Calculated properties

## monoclinic ordered In0.5Ga0.5S0.25Se0.75 (Pm)
HSE06+D3 results
cell length a: 6.682 Å
length of lattice vector b: 3.829 Å
cell length c: 8.685 Å
mass per unit volume: 4.927 g/cc
average distance from each atom to its closest neighbor: 2.463 Å
angle β between the conventional lattice vectors a and c: 104.6 degrees

## monoclinic AgO3Ta (C2/m), at 6 GPa
M08-SO results
calculated electronic band gap: 6.29 eV

## tetragonal Mo3Ta2 (I4/mmm)
HSEsol results
B0: 266 GPa

## Sc2STe2 (R-3m), +1.6% biaxial strain in the (0001) plane, other dimensions held
r2SCAN+rVV10 results
average distance from each atom to its closest neighbor: 2.807 Å
shortest S–X distance (X in the first shell): 2.795 Å
largest S–ligand distance in the first coordination shell: 2.795 Å

## tetragonal AgGa5In (P4/mmm), +2.4% biaxial strain in the (110) plane, other dimensions held
PET-OMat-S (machine-learned potential) results
remark: doubtful: it relaxed to a cell whose proportions differ from the given one's by over 8%
energy difference ΔE with respect to the unstrained lattice: 6.615 meV/atom
average in-plane normal stress (+ tensile, − compressive): 1.913 GPa

## K2NaGeOF5 (I4mm)
LDA+U results
calculated direct gap Eg,dir: 3.183 eV

## cubic GaLi3N2 (Ia-3)
r2SCAN results
electron effective mass: 0.34 m₀

## SnSi5N8 (Pm), +6.75% shear strain between [010] and [001]
HSE06 results
calculated direct gap Eg,dir: 4.797 eV
median energy of optical excitations: 11.09 eV
energy difference ΔE with respect to the unstrained lattice: 14.70 meV/atom
τ: 6.189 GPa

## orthorhombic PdSSn (Pca2_1)
BEEF-vdW results
ΔEf: -0.47 eV atom⁻¹

## orthorhombic Al5Ga6La3Sc (F222)
SG4 results
remark: doubtful: it includes the strain energy of another functional's geometry
ΔEf: -0.55 eV atom⁻¹

## tetragonal La2O2Ta2TiZn (P-4m2)
PBEsol+DMFT results
calculated electronic band gap: 0.00 eV

## monoclinic Br5Li2Ni (Cm)
MACE-MPA-0 (machine-learned potential) results
GH: 6.21 GPa
VRH-averaged elastic modulus E: 15.61 GPa
maximum zone-centre vibrational frequency of the computational cell: 312.7 cm-1
Poisson's ratio νH in the Hill approximation: 0.258
longitudinal wave velocity of the polycrystalline aggregate: 2.292 km/s
polycrystalline transverse sound velocity: 1.310 km/s

## cubic Cu2DyPb (Fm-3m)
MACE-MPA-0 (machine-learned potential) results
atomic volume: 19.5 Å³/atom

## hexagonal S2Se2VZr (P-6m2)
r2SCAN+rVV10 results
average DOS within approximately ±0.2 eV of the Fermi level: 0.203 states/eV per atom
degree of spin polarisation around EF: 60.05 %
maximum spin magnetic moment on a single atom: 1.335 Bohr magnetons

## monoclinic Al4GaInSe6 (Cm), +2.25% shear strain between [010] and [001]
rev-vdW-DF2 results
electron effective mass: 0.26 m₀

## MoNi7 (Fm-3m)
TM results
net magnetization: 0.24 μB/atom